Computed values

crystal & symmetry & system & theory & DOS near E$_F$ (about ±0.2 eV) [states/eV per atom] & average v$_F$ [10⁵ m/s] \\
\hline
Al$_2$PdLi & Fm-3m & under an applied pressure of 5 GPa & SCAN & 0.210 & 11.22 \\